crystal  symmetry  theory  remark  magnetic moment per atom [μB/atom]
MoTaC2  R-3m, rhombohedral  DFT-r2SCAN  -  0.00
Al2CoThSi  I4mm, tetragonal  DFT-r2SCAN  -  0.00
Al2BiLaO6  Pc, monoclinic  DFT-r2SCAN  -  0.00
Cs3Sn2O3Br  P-3m1  r²SCAN+rVV10  -  0.00
Ga2Os9W5B4  Cmmm, orthorhombic  DFT-r2SCAN  -  0.00
CdAuHo  P-62m, hexagonal  DFT-r2SCAN  4f moments left out  0.00
Ir5TaBaB2  P4/mmm, tetragonal  DFT-PBE  -  0.00
α′-V2NaO5  -  r²SCAN+U  -  0.00
kesterite-type SnZnCu2Se4  -  r²SCAN+rVV10  -  0.00
Fe3F8  C2/m  r²SCAN+U+rVV10  -  0.55
BiAgLi2O4  C2/m, monoclinic  DFT-r2SCAN  -  0.00
GaPd3  P63/mmc, hexagonal  DFT-PBE  -  0.00